formula  space group  method  real part of the dielectric function at 633 nm  imaginary part of the relative permittivity at 633 nm
MgCuAu4Al2  R-3m  DFT (r2SCAN)  -11  21
LaMgInSn  Pmmm  DFT (r2SCAN)  -12  19